At the MACE-MPA-0 (machine-learned potential) level, KLaHfBiO$_6$ (F$\bar{4}$3m) shows an atomic volume of 15.2 A^3/atom.
According to PET-MAD-S 1.6+D3(BJ) (machine-learned potential), W$_2$S$_3$Te (P$\bar{3}$m1) (P3m1 site ordering, fraction of unlike pairs = 5%) has a bulk modulus B of 59 GPa.
According to LDA, ZnAl2P2I2 (R3m) (at 3 GPa) has an atomic volume of 23.5 A^3/atom.
Experiment gives KCl (Fm-3m) a band gap of 8.7 eV (rock salt, mostly low-temperature values). At the rSCAN level, rock-salt muriate of potash (Fm$\bar{3}$m) shows a calculated band gap of 5.68 eV.